- amorphous Co20Si80, melt-quenched, begun with parallel moments: DFT (PBEsol) (remark: not fully relaxed; a learned potential made the glass) shortest distance from Co to the nearest Co 2.46 Å, shortest distance from Co to the nearest Si 2.17 Å, shortest distance from Si to the nearest Si 2.27 Å